Calculated properties

RPBE predicts that Pd₂CoNi (space group #225) (6 GPa) has a density of states within about 0.2 eV of the Fermi level of 1.165 states/eV per atom, a mean Fermi velocity of 2.552 10⁵ m/s, a spin polarisation near the Fermi level of -75.15 % and a largest spin moment on one atom of 2.136 μB.